DFT results

When a Ca2Ga3Al(010) slab (Cm, #8) (9.0 Å film) is calculated with DFT-LDA (remark: doubtful: it includes the strain energy of another functional's geometry), the E_surf is 1.09 J/m². We ran PBEsol+DMFT on YCuF6 (R-3, #148) and found that its largest long-lived d-shell local moment in the paramagnetic state is 1.789 Bohr magnetons and its highest instantaneous on-site magnetic moment of the d electrons is 1.838 Bohr magnetons.